1. Li5Sn6 (Immm, No. 71): r²SCAN+rVV10 magnetic moment 0.00 μB/atom
2. Li7Ba2Au (I4/mmm, No. 139): r²SCAN+rVV10 magnetic moment 0.01 μB/atom
3. Ca4O3 (R-3m, No. 166): r²SCAN+rVV10 magnetic moment 0.00 μB/atom
4. CuSbSe2 (P3m1, No. 156): r²SCAN magnetic moment 0.00 μB/atom
5. BaMgHF3 (Cmc2_1, No. 36): r²SCAN+rVV10 magnetic moment 0.00 μB/atom
6. ScInF6 (R-3, No. 148): r²SCAN magnetic moment 0.00 μB/atom
7. ordered Zr0.5Ti0.5S3 (P2_1/m, No. 11): r²SCAN+rVV10 magnetic moment 0.00 μB/atom
8. Bi2AlReO8 (Pm, No. 6): r²SCAN magnetic moment 0.00 μB/atom
9. Pb9As4S15 (R3m, No. 160): r²SCAN+rVV10 magnetic moment 0.00 μB/atom
10. Pd2Hg (Pnma, No. 62): r²SCAN+rVV10 magnetic moment 0.00 μB/atom
11. PtZr2N2 (I4/mmm): r²SCAN magnetic moment 0.00 μB/atom
12. ZrNiP (Pnma, No. 62): GGA-PBEsol magnetic moment 0.00 μB/atom